crystal	case	theory	remark	energy of the transition state less that on the clean surface, both relative to the gas [eV]
H2O2* decomposition to OOH* + H* over Mo(110) in the presence of coadsorbed ethylcyclopentadienyl (EtCp) at 2.3 nm⁻²	1.75 nm² cell	rev-vdW-DF2	this method missed its lab check on clean surfaces' barriers; only an estimate, as no saddle converged; the clean surface's cell may differ in width; the clean surface's value is doubtful; the top lies below the separated reactants or products	0.22
hfac (hexafluoroacetylacetonate) H-loss step Ir(hfac)(CO)2* → Ir(CF3C(O)CC(CF3)O)(CO)2* + H* on Ir(111) precovered with 11.2 Al per nm²	1.61 nm² cell, hfac: hexafluoroacetylacetonate	rev-vdW-DF2	this method missed its lab check on clean surfaces' barriers; the surface itself rearranges; the layer rearranges into a higher form than its reference, and a lower one may exist; the search may have missed a lower arrangement of the layer; only an estimate, as no saddle converged; it binds differently on the clean surface; further bonds break past the saddle	-1.58